When lithium trivanadate (space group No. 11) is calculated with r²SCAN, the conduction-band effective mass is 2.60 m0.
We ran r2SCAN+rVV10 on BPBr6 (space group Pnma) and found that its conduction-band effective mass is 2.20 m0.